Calculations on Mg$_{6}$AgZn$_{2}$ [P-3m1, #164] with r2SCAN yield an average Bader volume per Mg atom of 9.9 Å^3, an average Bader volume per Ag atom of 33.8 Å^3 and an average Bader volume per Zn atom of 39.1 Å^3.
With r2SCAN, we obtain for VRuB2 [Pmc21] an average Bader volume per V atom of 8.4 Å^3, an average Bader volume per Ru atom of 13.7 Å^3 and an average Bader volume per B atom of 7.6 Å^3.
Calculations on La3MoO7 [Cmcm] with r2SCAN+U yield an average Bader volume per La atom of 18.4 Å^3, an average Bader volume per Mo atom of 9.9 Å^3 and an average Bader volume per O atom of 14.4 Å^3.
Calculations on Co$_{2}$Pt$_{3}$Cu [P4/mmm, #123] with r2SCAN yield an average Bader volume per Co atom of 9.9 Å^3, an average Bader volume per Pt atom of 16.8 Å^3 and an average Bader volume per Cu atom of 10.3 Å^3.
Calculations on LaInMo$_{2}$O$_{8}$ [P-3m1, #164] with r2SCAN+U yield an average Bader volume per La atom of 19.8 Å^3, an average Bader volume per In atom of 28.1 Å^3, an average Bader volume per Mo atom of 11.4 Å^3 and an average Bader volume per O atom of 19.8 Å^3.
Calculations on InAsO$_{3}$ [Pnma, #62] with r2SCAN yield an average Bader volume per In atom of 11.9 Å^3, an average Bader volume per As atom of 12.7 Å^3 and an average Bader volume per O atom of 12.7 Å^3.
Calculations on Fe8Al4C [Pmm2] with r2SCAN yield an average Bader volume per Fe atom of 13.8 Å^3, an average Bader volume per Al atom of 8.8 Å^3 and an average Bader volume per C atom of 10.4 Å^3.
Calculations on Ca$_{4}$AgGa$_{3}$ [Pmm2, #25] with r2SCAN yield an average Bader volume per Ca atom of 16.2 Å^3, an average Bader volume per Ag atom of 37.3 Å^3 and an average Bader volume per Ga atom of 36.0 Å^3.
With r2SCAN+rVV10, we obtain for C14H12CuN2O10 [P-1] an average Bader volume per N atom of 12.4 Å^3, an average Bader volume per H atom of 3.7 Å^3, an average Bader volume per Cu atom of 9.8 Å^3, an average Bader volume per C atom of 8.4 Å^3 and an average Bader volume per O atom of 16.9 Å^3.
Calculations on C12H12Cl2CuN8O8 [C2/m] with r2SCAN+rVV10 yield an average Bader volume per Cu atom of 11.5 Å^3, an average Bader volume per C atom of 9.5 Å^3, an average Bader volume per O atom of 16.4 Å^3, an average Bader volume per N atom of 13.0 Å^3, an average Bader volume per H atom of 4.3 Å^3 and an average Bader volume per Cl atom of 5.5 Å^3.
With r2SCAN+U, we obtain for Sr2MnUO6 [P21/c] an average Bader volume per Sr atom of 16.6 Å^3, an average Bader volume per Mn atom of 9.7 Å^3, an average Bader volume per U atom of 13.9 Å^3 and an average Bader volume per O atom of 14.3 Å^3.
Calculations on Fr$_{2}$TlEuF$_{6}$ [Fm-3m, #225] with r2SCAN yield an average Bader volume per Fr atom of 42.3 Å^3, an average Bader volume per Tl atom of 27.6 Å^3, an average Bader volume per Eu atom of 15.0 Å^3 and an average Bader volume per F atom of 17.8 Å^3.